Calculated properties

* amorphous InGaZnO$_{4}$ generated with a cooling rate of 270 K/ps, O atom (bonded to 1 In, 1 Ga and 1 Zn at 1.86 to 2.08 Å), defect-free, quenched sample 5: HSE06 on r2SCAN geometries (remark: such values missed their lab check; a learned potential made the glass) NQCC C_Q for ¹⁷O 3.10 MHz